YSi2 (P6/mmm), point defect In_Y, on 1 of 8 sublattice sites; rMS-RPBEl; density of states N(E) averaged over approximately E_F ± 0.4 eV: 0.508 states/eV per atom
NiRhF6 (R-3), (10-10) surface, 4.3 Å film; r2SCAN meta-GGA; max. atomic spin moment m_s: 1.885 μ_B